According to GGA-PBE, a (100)-oriented NbTa$_{2}$Ti$_{3}$C$_{6}$ surface (space group C2/m, monoclinic) (film thickness 4.7 Å) has an average nearest-neighbour interatomic distance of 2.147 Å, a slab thickness between the outermost nuclei of 3.153 Å and a minimum distance between any two atoms of 2.089 Å.
At the GGA-PBEsol level, a (110)-oriented carbon surface (space group Fd-3m, cubic) (hydrogen-terminated film, 7.5 Å thick) shows an ionization potential (IP) of 3.19 eV.
According to GGA-PBEsol, Va$_\text{Bi}$[0] in trilithium bismuthide (space group P6$_{3}$/mmc, hexagonal) (supercell size: 24 atoms) has an avg. 1NN radial relaxation around the defect (+ outward, − inward) of 0.053 Å and a max. displacement of host atoms of 0.464 Å.
At the HSE level, a (11-20)-oriented Ga$_{2}$InSbAs$_{2}$ surface (space group P3m1, trigonal) (film thickness 8.6 Å) shows a computed E$_{gap}$ of 1.52 eV.
According to MEAM (force field), a (11-20)-oriented Al$_{2}$Co surface (space group P-3m1, trigonal) (film thickness 5.5 Å) has a surface energy γ of 1.51 J/m2.
At the GGA-PBE level, zinc-blende aluminium nitride shows a computed max. energy gap near E$_{F}$ of 3.306 eV and a computed energy gap between occupied and unoccupied states of 3.306 eV. As measured, AlN (F-43m) has a band gap of 5.34 eV (zincblende).
At the GGA-PBEsol level, Se$_\text{Sb}$ in CaLiSb (space group P4/nmm, tetragonal) ((001) biaxial strain ε$_{∥}$ = +1% (ordered-cell indexing), 1 of 8 sublattice sites) shows a lattice parameter along the a axis of 4.525 Å, a unit-cell parameter c of 7.122 Å, an average distance from the impurity site to the 9 nearest atoms of 3.047 Å and a lattice volume change on a per-atom basis of -1.117 %.
At the GGA-PBE level, a (100)-oriented Zr$_{4}$CAs$_{4}$ surface (space group I4/mmm, tetragonal) (film thickness 9.3 Å) shows an ionization potential (IP) of 4.47 eV.
According to GGA-PBEsol, ordered PtGe$_{0.5}$Si$_{0.5}$ (space group Pm, monoclinic) has a lattice parameter along the a axis of 5.682 Å, a lattice parameter b of 3.636 Å and a unit-cell parameter c of 12.04 Å.
According to GGA-PBEsol, Ga$_{3}$As$_{2}$Sb (space group Imm2, orthorhombic) has a lattice parameter along the a axis of 4.110 Å, a lattice parameter b of 12.32 Å, a unit-cell parameter c of 5.808 Å, a crystal density of 5.428 g/cm^3, an average nearest-neighbour interatomic distance of 2.480 Å and a mean nearest-neighbour (NN) distance of arsenic for a coordination number of 4 of 2.467 Å.
At the rigid-ion Morse (force field) level, a (11-20)-oriented ordered Mg$_{0.75}$Zn$_{0.25}$O surface (space group R-3m, rhombohedral) (film thickness 4.5 Å) shows a surface energy γ of 2.03 J/m2.
At the rSCAN level, a (010)-oriented platinum(IV) fluoride surface (space group Fdd2, orthorhombic) (film thickness 9.6 Å) (remark: doubtful: it includes the strain energy of another functional's geometry) shows a surface energy γ of 1.29 J/m2.